Computed values

## BaAuInSn$_{2}$ (Imm2)
DFT (r2SCAN) results
NN Au–Sn separation: 2.72 Å
NN Au–In separation: 2.81 Å
NN Ba–Sn separation: 3.70 Å

## Zr$_{2}$SnGeTe$_{2}$ (P$\bar{4}$m2)
DFT (r2SCAN) results
real dielectric function ε$_{1}$(633 nm): 13
imaginary part of the dielectric function at 633 nm: 18

## ZnSbAsO$_{6}$ (P$\bar{3}$1c), 121Sb Mössbauer spectrum
DFT (r2SCAN) results
Sb Mössbauer shift δ (w.r.t. InSb): 7.96 mm/s
nuclear quadrupole coupling constant of antimony: -3.12 mm/s
electric field gradient (EFG) V$_{zz}$ at antimony nuclei: 7.12 ×10²¹ V/m²
EFG asymmetry parameter η at the Sb site: 0.00

## Na2PdAuIn4 (Amm2)
DFT (r2SCAN) results
NN Pd–In separation: 2.77 Å
NN Au–In separation: 2.84 Å
NN Na–Pd separation: 2.91 Å
NN Na–Au separation: 2.93 Å

## TiFe$_{5}$Al$_{4}$ (P4/mmm)
DFT (r2SCAN) results
electric field gradient (EFG) V$_{zz}$ at titanium nuclei: -0.11 ×10²¹ V/m²
EFG asymmetry parameter η at the Ti site: 0.75
Ti quadrupolar coupling constant C$_{Q}$ (absolute value): 0.667 MHz
frequency of the uppermost Ti NQR line: 0.134 MHz

## LaPd2Al3 (P6/mmm)
DFT (r2SCAN) results
NN Pd–Al separation: 2.66 Å
NN La–Pd separation: 3.17 Å

## LaPd$_{5}$P (P4/mmm)
hybrid DFT (HSE06) results
computed E$_{gap}$: 0.0 eV

## NaSr2YF8 (I-4m2)
DFT (r2SCAN) results
computed direct band gap: 7.60 eV

## Ta$_{5}$AuS (F$\bar{4}$3m)
DFT (r2SCAN) results
ħω_p: 1.78 eV
RMS Fermi velocity: 2.08 ×10⁵ m/s
ρλ: 34.9 ×10⁻¹⁶ Ω m²

## CaAg$_{2}$Zn$_{9}$ (R$\bar{3}$m)
DFT (r2SCAN) results
spectral position of the reflectivity minimum: 530 nm
reflectance at the local minimum of the reflection spectrum: 63 %

## MgRh$_{2}$Bi$_{4}$ (R$\bar{3}$m)
r²SCAN+rVV10 results
atomic volume: 24 Å³/atom

## SrPdAu$_{2}$ (R$\bar{3}$m)
DFT (r2SCAN) results
atomic volume: 21 Å³/atom

## Sc$_{3}$Zr$_{2}$In$_{3}$ (Immm)
DFT (r2SCAN) results
ħω_p: 2.32 eV
RMS Fermi velocity: 2.67 ×10⁵ m/s
ρλ: 27.8 ×10⁻¹⁶ Ω m²
lowest plasma frequency ω$_{p}$: 1.65 eV
largest principal plasma frequency: 2.81 eV
product of bulk resistivity and mean free path (ρ$_{0λ}$) along the optimal axis: 20.8 ×10⁻¹⁶ Ω m²

## Mn$_{2}$Nb$_{3}$VO$_{12}$ (Pc)
r²SCAN+U results
distance to the convex hull: 10 meV/atom
theoretical density: 5.10 g/cm³

## V2Pt9Ga (P4/mmm)
DFT (r2SCAN) results
orbital-resolved DOS at E$_{F}$ for V 3d (eV⁻¹ per V atom): 0.70
orbital-resolved DOS at E$_{F}$ for Pt 5d (eV⁻¹ per Pt atom): 0.60
orbital-resolved DOS at E$_{F}$ for Ga 4s (eV⁻¹ per Ga atom): 0.013
orbital-resolved DOS at E$_{F}$ for Ga 4p (eV⁻¹ per Ga atom): 0.079

## Y$_{2}$Ni$_{3}$CuAl$_{4}$ (P$\bar{4}$m2)
DFT (r2SCAN) results
atomic volume: 16 Å³/atom

## RbAg$_{2}$VS$_{4}$ (Ama2)
r²SCAN+SOC results
spin splitting of the valence band: 12 meV
spin splitting Δ$_{CB}$: 0.00 meV

## Sc3Au4Ge2Si2 (Immm)
DFT (r2SCAN) results
average interband contribution to Im(ε) in the 800–2500 nm range: 23

## NaPb$_{2}$BiSe$_{4}$ (P2/m)
r²SCAN+rVV10 results
average volume of sodium atoms by Bader partitioning: 9.3 Å³
average volume of lead atoms by Bader partitioning: 25.3 Å³
average volume of bismuth atoms by Bader partitioning: 24.2 Å³
average volume of selenium atoms by Bader partitioning: 33.6 Å³

## Cs$_{2}$TlBaBr$_{6}$ (P2$_{1}$/c)
r²SCAN+rVV10 results
n(Cs 5p) per atom summed over filled states: 6.0
DOS-weighted average of E − E$_{VBM}$ over occupied Cs 5p states: -7.55 eV
n(Tl 6s) per atom summed over filled states: 1.6
DOS-weighted average of E − E$_{VBM}$ over occupied Tl 6s states: -4.58 eV
n(Tl 6p) per atom summed over filled states: 1.2
n(Ba 5p) per atom summed over filled states: 6.0

## SrSn2Te4 (Cmcm)
r²SCAN+rVV10 results
spectral position of the reflectivity minimum: 540 nm
reflectance at the local minimum of the reflection spectrum: 45 %

## Fr$_{2}$PuI$_{6}$ (Fm$\bar{3}$m)
r²SCAN+rVV10 results
abs(m$_{spin}$) on Pu (SOC): 4.10 μB

## BaAsSe2F (P-1)
r²SCAN+rVV10 shifted to the HSE06 gap results
refractive index in the long-wavelength limit: 2.40
high-frequency dielectric constant ε$_{∞}$: 5.75
index of refraction at 589 nm: 2.64
static electronic birefringence: 0.296
birefringence Δn at 589 nm: 0.436
photon energy at which the direct absorption coefficient reaches 1 μm⁻¹: 2.47 eV

## InGeAsS (P3m1)
r²SCAN+rVV10 results
bulk modulus B$_{0}$: 32 GPa